H2O2-induced Ti–N bond breaking without O–O dissociation at an oxidized titanium nitride surface in water (cluster model: Ti(OH)3-NHTi(OH)3), 3 further explicit waters, etchant at 1 mol/L, a path on which the metal first binds the new group by r2SCAN-D4/SMD//B3LYP-D4 (remark: this method missed its lab check; includes the metal's uptake of water; the metal may hold too few waters; forms with a further bridge, which can be much lower, were left out) → G(TS4) − G(separated reactants) for Ti–N cleavage with H transfer at 25 °C -53.4 kJ mol⁻¹, relative Gibbs energy of the post-reaction complex (25 °C, separated reactants as zero) -141.7 kJ mol⁻¹
NH3-assisted hydrolysis of the Si–N bond in the silicon nitride cluster model Si(NH2)F2-NHSiH3 in aqueous solution, 3 further explicit waters, etchant at 1 mol/L, associative path by r2SCAN-D4/SMD//B3LYP-D4 (remark: this method missed its lab check; in ωB97M-V/SMD it lies below a neighboring minimum, so is no barrier from that side) → Gibbs free energy of the fourth transition state (H transfer) relative to the separated reactants at 25 °C -17.4 kJ mol⁻¹, G(TS5) − G(separated reactants) for H transfer at 25 °C -22.7 kJ mol⁻¹
water attack on Si(OH)2F-OH with Si–O bond rupture under aqueous conditions, 3 further explicit waters, in pure water, associative path by ωB97M-V/C-PCM//B3LYP-D4 (remark: this method missed its lab check) → relative Gibbs energy of TS4 (Si-O bond breaking, 25 °C, separated reactants set to zero) 37.0 kJ mol⁻¹, relative Gibbs energy of the post-reaction complex (25 °C, separated reactants as zero) 7.2 kJ mol⁻¹
rupture of the Si-O bond between SiF3 and OAl(OH)3 in the monoanionic Al silicate cluster by HF in water, 3 further explicit waters, etchant at 1 mol/L, associative path by ωB97M-V/SMD//B3LYP-D4 (remark: this method missed its lab check; in ωB97M-V/SMD it lies below a neighboring minimum, so is no barrier from that side; includes the metal's uptake of water; the metal may hold too few waters; forms with a further bridge, which can be much lower, were left out) → Gibbs free energy of the fourth transition state (H transfer) relative to the separated reactants at 25 °C -9.9 kJ mol⁻¹
the aqueous cleavage of the Si-O bond of Si(OH)2-O in the ring Si(OH)2O(SiH2O)3 (a cluster model of SiO2) by HF, 3 further explicit waters, etchant at 1 mol/L, associative path by ωB97M-V/C-PCM//B3LYP-D4 (remark: this method missed its lab check) → relative Gibbs energy of TS4 (Si-O bond breaking, 25 °C, separated reactants set to zero) 45.3 kJ mol⁻¹
the aqueous cleavage of the Si-N bond of Si(CH3)(NH2)2-NHSiH3 (a cluster model of SiCN) by HF with HCl, 3 further explicit waters, etchant at 1 mol/L, its parts already together, associative path by LC-ωPBE-D3(BJ)/SMD//B3LYP-D4 (remark: this method missed its lab check; no saddle was found, so a constrained structure stands in for it) → relative Gibbs energy of TS4 (Si-N bond breaking, 25 °C, separated reactants set to zero) -69.7 kJ mol⁻¹
rupture of the Si–N linkage of Si(NH2)2(OH)–NH2 (a molecular model of silicon nitride) by H3PO4 and H3O⁺ acting together in water, 3 further explicit waters, etchant at 1 mol/L, its parts already together, associative path by r2SCAN-D4/SMD//B3LYP-D4 (remark: this method missed its lab check; in ωB97M-V/SMD it lies below a neighboring minimum, so is no barrier from that side) → Gibbs free energy of the fourth transition state (H transfer) relative to the separated reactants at 25 °C -136.6 kJ mol⁻¹
Si-N bond scission by aqueous HF in SiF3-N(SiH3)2 (a model cluster for Si3N4), 2 further explicit waters, etchant at 1 mol/L, associative path by r2SCAN-D4/SMD//B3LYP-D4 (remark: this method missed its lab check; no saddle was found, so a constrained structure stands in for it) → relative Gibbs energy of TS4 (Si-N bond breaking, 25 °C, separated reactants set to zero) -15.6 kJ mol⁻¹
titanium silicate model compound SiF3-OTi(OH)3 undergoing Si–O cleavage by HF in aqueous medium, 3 further explicit waters, etchant at 1 mol/L, associative path by PBE0-D3(BJ)/SMD//B3LYP-D4 (remark: this method missed its lab check; in ωB97M-V/SMD it lies below a neighboring minimum, so is no barrier from that side; includes the metal's uptake of water; the metal may hold too few waters; forms with a further bridge, which can be much lower, were left out) → Gibbs free energy of the fourth transition state (H transfer) relative to the separated reactants at 25 °C 12.0 kJ mol⁻¹
the aqueous cleavage of the Si-O bond of SiF3-OHf(OH)3 (a cluster model of a silicate of Hf) by HF, 3 further explicit waters, etchant at 1 mol/L, associative path by ωB97M-V/SMD//B3LYP-D4 (remark: this method missed its lab check; in ωB97M-V/SMD it lies below a neighboring minimum, so is no barrier from that side; includes the metal's uptake of water; the metal may hold too few waters; forms with a further bridge, which can be much lower, were left out) → Gibbs free energy of the fourth transition state (H transfer) relative to the separated reactants at 25 °C -64.8 kJ mol⁻¹
the aqueous cleavage of the Si-H bond of SiF3-H by NH2O⁻, 3 further explicit waters, etchant at 1 mol/L, associative path by ωB97M-V/C-PCM//B3LYP-D4 (remark: this method missed its lab check) → Gibbs energy of the fourth transition state relative to the separated reactants (Si-H breaks and H transfer, 25 °C) -38.7 kJ/mol, relative Gibbs energy of the post-reaction complex (25 °C, separated reactants as zero) -166.7 kJ mol⁻¹
Ge–N bond scission in GeF3-NHGe(OH)3 (oxidized Ge nitride surface cluster) by aqueous HF in the presence of H3O⁺, 3 further explicit waters, etchant at 1 mol/L, its parts already together, associative path by LC-ωPBE-D3(BJ)/SMD//B3LYP-D4 (remark: this method missed its lab check; no saddle was found, so a constrained structure stands in for it) → relative Gibbs energy of TS4 (Ge-N bond breaking, 25 °C, separated reactants set to zero) -6.9 kJ mol⁻¹
zirconium silicate model compound SiF3-OZr(OH)3 undergoing Si–O cleavage by HF in aqueous medium, 3 further explicit waters, etchant at 1 mol/L, associative path by ωB97M-V/C-PCM//B3LYP-D4 (remark: this method missed its lab check; in ωB97M-V/SMD it lies below a neighboring minimum, so is no barrier from that side; includes the metal's uptake of water; the metal may hold too few waters; forms with a further bridge, which can be much lower, were left out) → Gibbs free energy of the fourth transition state (H transfer) relative to the separated reactants at 25 °C -66.3 kJ mol⁻¹
Si(OSiH3)(NH2)2-NHSiH3 + H2F3⁻ reaction in water (Si–N cleavage, silicon oxynitride cluster model), 3 further explicit waters, etchant at 1 mol/L, associative path by ωB97M-V/SMD//B3LYP-D4 (remark: this method missed its lab check; in ωB97M-V/SMD it lies below a neighboring minimum, so is no barrier from that side) → Gibbs free energy of the fourth transition state (H transfer) relative to the separated reactants at 25 °C -48.8 kJ mol⁻¹
the aqueous cleavage of the Ge-O bond of GeF3-OSiH3 (a cluster model of SiGe's oxide) by acid hydrolysis with H3O⁺, 3 further explicit waters, etchant at 1 mol/L, associative path by PBE0-D3(BJ)/SMD//B3LYP-D4 (remark: this method missed its lab check; in ωB97M-V/SMD it lies below a neighboring minimum, so is no barrier from that side) → Gibbs free energy of the fourth transition state (H transfer) relative to the separated reactants at 25 °C 5.1 kJ mol⁻¹
Si nitride Si-N bond cleavage by H2F3⁻ (Si(NH2)2(OH)-N(SiH3)2 cluster, aqueous phase), 3 further explicit waters, etchant at 1 mol/L, associative path by LC-ωPBE-D3(BJ)/SMD//B3LYP-D4 (remark: this method missed its lab check; in ωB97M-V/SMD it lies below a neighboring minimum, so is no barrier from that side) → Gibbs free energy of the fourth transition state (H transfer) relative to the separated reactants at 25 °C -10.6 kJ mol⁻¹, G(TS5) − G(separated reactants) for H transfer at 25 °C -9.1 kJ mol⁻¹
Si-O bond breaking by F⁻(aq) in SiO2 modeled as a SiF3-OSi(OH)3 cluster, 2 further explicit waters, etchant at 1 mol/L, associative path by LC-ωPBE-D3(BJ)/SMD//B3LYP-D4 (remark: this method missed its lab check; in ωB97M-V/SMD it lies below a neighboring minimum, so is no barrier from that side) → relative Gibbs energy of TS4 (Si-O bond breaking, 25 °C, separated reactants set to zero) -14.4 kJ mol⁻¹